| crystal | space group | case | functional | remark | result |
|---|---|---|---|---|---|
| Ru substituting for one Si atom at a depth of 0.4 Å in Sc-terminated ScSi(010) | - | cell axes ordered c < a < b | r2SCAN+rVV10 on rescaled rev-vdW-DF2 geometries | the same calculation in rev-vdW-DF2 missed its lab check on pure metals; reference state: run without spin, though it may be magnetic | energy of the impurity at this site relative to the same kind of site 5.4 Å deep (negative means more stable here) -0.19 eV |
| BAs | F-43m | Sc on B's site at the coherent twin boundary on (111), ortho-twin, in the 0 charge state | PBEsol on rescaled r2SCAN geometries (VASP) | not checked against measurements; a lower structure may be missing | E_seg at the site nearest the fault plane, negative for binding 0.095 eV; segregation energy at the lowest-energy site near the fault (negative = bound) -0.075 eV |
| CdSe | P6_3mc | Al on Cd's site at the I2 stacking fault on (0001), charge state +1 | PBEsol on rescaled r2SCAN geometries (VASP) | not checked against measurements; uncertain by about 0.01 eV from the potential step across the fault | dopant segregation energy at the site closest to the fault plane, taken from the side of the polar fault with the lower dopant energy, negative values meaning segregation is favored 0.023 eV; minimum segregation energy over sites near the planar fault, for the side of the polar fault on which the defect has the lower energy, negative if bound to the fault -0.004 eV |
| ZnS | F-43m | Mg on Zn's site at the intrinsic stacking fault on (111), charge state 0 | HSE06 on r2SCAN geometries | not checked against measurements | E_seg at the site nearest the fault plane, negative for binding -0.021 eV |
| Ti | P63/mmc | Co on Ti's site at the top of the slip by 1/3[-12-10] on (10-10) | RPBE on r2SCAN geometries | not checked against measurements; a lower structure may be missing; this method finds another magnetic state | E_seg at the site nearest the fault plane, negative for binding -0.045 eV; segregation energy at the lowest-energy site near the fault (negative = bound) -0.521 eV |
| Al-terminated NiAl(100) surface with one Al atom at 2.9 Å depth replaced by Zn | - | - | rev-vdW-DF2 | this method missed its lab check on pure metals | energy of the impurity at this site relative to the same kind of site 5.7 Å deep (negative means more stable here) -0.10 eV |
| Au | Fm-3m | Ga on Au's site at the coherent twin boundary on (111) | RPBE on rescaled r2SCAN geometries (VASP) | not checked against measurements | E_seg at the site nearest the fault plane, negative for binding -0.023 eV |
| CoSi(100) slab with one Rh atom substituted at the Si site 0.6 Å below its Co/Si-terminated surface | - | - | BEEF-vdW on rescaled rev-vdW-DF2 geometries | the same calculation in rev-vdW-DF2 missed its lab check on pure metals | energy of the impurity at this site relative to the same kind of site 4.4 Å deep (negative means more stable here) -0.61 eV |
| Ge | Fd-3m | S on Ge's site at the extrinsic stacking fault on (111), charge 0 | PBEsol on rescaled r2SCAN geometries (VASP) | not checked against measurements; the reference site may not be converged; a lower structure may be missing | E_seg at the site nearest the fault plane, negative for binding -0.130 eV; segregation energy on the site near the fault that is lowest in r2SCAN but not in this method, negative if bound -0.117 eV |
| H in place of one Si atom 2.7 Å below the Si-terminated IrSi(011) surface | - | axes b < a < c | BEEF-vdW on rescaled rev-vdW-DF2 geometries | the same calculation in rev-vdW-DF2 missed its lab check on pure metals; reference state: a whole plane shifted sideways, so it may depend on the slab's size | energy of the impurity at this site relative to the same kind of site 4.5 Å deep (negative means more stable here) 0.09 eV |
| Zr in place of one Ni atom 0.7 Å below the Ni-terminated δ-Ni2Si(100) surface | - | axes b < a < c | rev-vdW-DF2 | this method missed its lab check on pure metals; reference state: a whole plane shifted sideways, so it may depend on the slab's size | energy of the impurity at this site relative to the same kind of site 3.8 Å deep (negative means more stable here) -0.58 eV |
| AlN | P6_3mc | interstitial H at the I2 stacking fault on (0001), charge state +1 | PBEsol on r2SCAN geometries | not checked against measurements | minimum segregation energy over sites in the planar fault, for the side of the polar fault on which the defect has the lower energy, negative if bound to the fault -0.067 eV; segregation energy (on the site near the fault that is lowest in r2SCAN, but not in this method, negative if bound, from the side of the polar fault on which the guest's energy is lower) -0.019 eV |
| SiC | P6_3mc | Te on Si's site at the triple Shockley stacking fault (5,3) on (0001), 4H, Zhdanov sequence towards the Si face, q = 0 | HSE06 on r2SCAN geometries (VASP) | not checked against measurements | segregation energy at the site closest to the fault plane (relative to the bulk cubic site, negative if bound) -0.276 eV; segregation energy at the most favorable site near the fault (relative to the bulk cubic site, negative if bound) -0.357 eV |